DFT results

Task: estimate the r2SCAN result for Li3MgPd2Ge2 (space group P-4m2).
Answer: calculated density 5.83 g/cc, formation energy ΔEcp relative to the most competing phases 4 meV per atom, cohesion energy 3.34 eV per atom and total DOS at the Fermi energy 0.32 per eV per atom

Q: What does r2SCAN give for Zr₃Ge₂ (space group No. 127)?
A: The volume per atom is 19.5 Å³ per atom.

Task: estimate the r2SCAN+rVV10 result for CrCsH₃ (space group No. 140).
Answer: net spin moment 0.00 μB per atom

Q: What does r2SCAN+rVV10 give for AuCs₃I₂ (space group No. 139)?
A: The max. Brillouin FOM (n⁷p²/ρv) is 514 10⁻⁹ m² s/kg, the mean refractive index change per unit pressure is 55.60 10⁻³ per GPa and the maximum M2 (longitudinal acoustic mode) is 86.5 10⁻¹⁵ s³/kg.

Task: estimate the r2SCAN result for Cd₅Rb₄O₇ (space group No. 15).
Answer: calculated density 5.55 g/cc, formation energy ΔEcp relative to the most competing phases 7 meV per atom and cohesion energy 3.01 eV per atom

Task: estimate the r2SCAN result for Al₃MgCa₂ (space group No. 194).
Answer: net spin moment 0.00 μB per atom

Q: What does a calculation of effective masses (r2SCAN on HSE06's structure, without spin-orbit coupling) give for Hg₄SiS₆ (space group No. 9)?
A: The splitting between the spin-up and spin-down valence band maxima is 0.00 eV and the larger of mean me* and mean mh* at the r²SCAN level is 1.93 m_0.

Q: What does rev-vdW-DF2 give for Pb2MoO5 (space group C2/m)?
A: The net spin moment is 0.00 μB per atom.

Q: What does anisotropic Eliashberg theory in PBEsol give for TiLiSi (space group No. 129)?
A: The Tc obtained by solving the anisotropic Eliashberg equations is 0.0 K.

Task: estimate the r2SCAN result for BiBaPoTe₂ (space group No. 129).
Answer: bandwidth of hyperbolic dispersion 2.48 eV, chroma 9, lightness in CIE L*a*b* colour space 85, CIE a* -4, b* 9 and minimum ħω_p over polarizations 0.10 eV

Q: What does r2SCAN, of the electrons alone, at long wavelengths give for MoBi₂O₆ (space group No. 41)?
A: The birefringence is 0.089 and the index of refraction (n) is 2.443.

Task: estimate the PBEsol result for Nb₅N₇ (space group No. 71).
Answer: net spin moment 0.00 μB per atom